DFT results

Within PBE0, CuAg3Sn2S4Se2 (space group P1, no. 1) (remark: doubtful: it includes the strain energy of another functional's geometry) is found to have a mixing energy relative to Ag2SnS2Se and Cu2SnS2Se in the Cmc21 structure of 4.294 meV atom⁻¹.